TiSi2(021) (Cmcm)/Si(110) (Fd-3m) interface by r2SCAN+rVV10 with HSE06 band edges (remark: this method failed a lab check: a barrier's change between two metals on one substrate) → n-type Schottky barrier height 0.408 eV, p-type Schottky barrier height 0.708 eV; vs lab value: TiSi2 on Si: Schottky barrier for electrons = 0.6 eV (n+ Si contact), Schottky barrier for holes = 0.53 eV (p-type)
Cu(110) (Fm-3m)/Cu2O(110) (Pn-3m) interface by r2SCAN+rVV10 with HSE06 band edges (remark: this method failed a lab check: a barrier's change between two metals on one substrate) → n-type Schottky barrier height 0.891 eV, p-type Schottky barrier height 1.06 eV; vs lab value: Cu on Cu2O: Schottky barrier for holes = 0.75 eV (p-type)
Mg(0001) (P6_3/mmc)/SnS2(0001) (P-3m1) interface by r2SCAN+rVV10 with HSE06 band edges (remark: this method failed a lab check: a barrier's change between two metals on one substrate) → n-type Schottky barrier height 0.242 eV, p-type Schottky barrier height 2.04 eV
R-3m Y2C(0001) on Ibam SiSe2(010) by r2SCAN+rVV10 with HSE06 band edges (remark: this method failed a lab check: a barrier's change between two metals on one substrate) → n-type Schottky barrier height 0.920 eV, p-type Schottky barrier height 1.74 eV